DFT results

Calculations on vacant O site in low-density amorphous InGaZnO4 (mass density 5.24 g/cm³) (mean over 3 sampled sites, local environment of O: 1 Ga + 2 Zn) with hybrid DFT (HSE06) (remark: a learned potential made the glass; not checked against measurements; the RPA puts such levels lower in energy) yield a charge-state transition level (0/+2) under the CBM of -0.03 eV.
With rev-vdW-DF2//r2SCAN+rVV10, we obtain for the etch step (*O)3Si(OH) + HF(g) + NH3(g) → (*O)2SiF(OH) + *OH + NH3(g) (HF breaking the Si-O back bond, with NH3 as the proton's relay) on a-SiO2 with 2.1 OSiMe3/nm² and 2.1 OH/nm² (at the Si atom initially coordinated to four O atoms at 1.60, 1.61, 1.62 and 1.65 Å, breaking the 1.61 Å bond, 1.45 nm² supercell) (remark: not checked against measurements; a proton is already shared or passed in the adsorbed state; one patch of a glass that a learned potential made; one site of one small amorphous model) a pre-reaction coadsorption energy of the two molecules (negative values indicate binding) of -1.43 eV.
Calculations on the O-site N dopant in amorphous InGaZnO (In/Ga/Zn = 1/4/1) (mean over 5 substitution sites with 3 Ga nearest neighbours of the replaced O) with hybrid DFT (HSE06) (remark: a learned potential made the glass; not checked against measurements, and a related check on crystals missed) yield an incorporation energy of ½N2 into the O vacancy (initial charge 0, final charge -1, Fermi energy at the CBM, negative if exothermic) of -0.37 eV.
Calculations on t-phase (P42/nmc) ZrO2 with Mg dopants on 3.12% of cation sites and both compensating (1.56%) and uncompensated (3.12%) vacancies on the O sublattice (cell and ions relaxed to zero stress, single Zr31MgO61 SQS cell) with DFT (r2SCAN) (remark: not checked against measurements) yield a smallest pseudocubic lattice constant of 5.085 Å, a pseudocubic lattice parameter b_pc, with a_pc ≤ b_pc ≤ c_pc of 5.085 Å and a long-axis lattice parameter of the pseudocubic cell of 5.200 Å.
With r2SCAN on r2SCAN+rVV10 geometries, we obtain for an N atom (bonded to C and W; accepting an H bond from O) of intact adsorbed W(NtBu)2(NMe2)2 on amorphous Al2O3 with 7.2 OH groups/nm² (surface concentration Γ = 0.45 nm⁻²) (remark: one small patch, and a learned potential made the glass; the surface is metastable, as it has a lower form; at best metastable, as a reacted form is lower) a ground-state Bader charge of N of -1.19 e, a Bader charge on N in the core-hole state, including the charge of the hole of -1.10 e and a ΔN_Bader of the adsorbate (core-hole state minus ground state, overestimates charge transfer) of 0.14.
Calculations on O interstitial near the polar-face interfaces of SiO2 on 4H-SiC, model 3 (0.7 Å into the amorphous SiO2 from interface 1, the Si face, (0001), of 4H-SiC against SiO2, bonded to 1 C + 1 Si at charge +2, bonded to 2 Si at charge -2) with hybrid DFT (HSE06) (remark: one site in one model; a metastable level; this method missed its lab check) yield a position of the +2/+1 charge transition level relative to the valence-band maximum of 4H-SiC of 0.62 eV, an E_C − ε(+2/+1) of 4H-SiC of 2.52 eV, an E_t − E_v (+2/+1), a-SiO2 of 3.16 eV, an E_CBM(a-SiO2) − ε(+2/+1) of 4.31 eV, a position of the +1/0 charge transition level relative to the valence-band maximum of 4H-SiC of 0.28 eV and an E_C − ε(+1/0) of 4H-SiC of 2.85 eV.
Calculations on a Zn atom (bonded to 5 O; 3.71 Å from the defect) at interstitial H (charge -1; as a hydroxyl; nearest metals Zn at 2.3 Å, In at 2.4 Å, Zn at 2.5 Å, Zn at 2.6 Å and In at 3.1 Å) in amorphous oxide of In and Zn in the atomic ratio 1:2 with HSE06 on r2SCAN geometries (remark: such values missed their lab check; a learned potential made the glass; it may ionize in a larger cell; metals trap two of the electrons, and in HSE06 such forms are almost never as stable as charge +1; includes a lasting rearrangement of the glass; the sign means little, as η is near 1) yield a ⁶⁷Zn quadrupolar coupling constant C_Q of -23.7 MHz.
With r2SCAN+rVV10, we obtain for an antiparallel bilayer of H-WTe2 on SnS2 sliding from AbC AcA to AbC BaB stacking (site letters run upward, cations lowercase and anions uppercase, layers constrained to equal in-plane lattice constants) (remark: not checked against measurements; rough, as the gap is nearly or fully closed) a peak interlayer shear stress (out of AbC AcA stacking) of 544 MPa.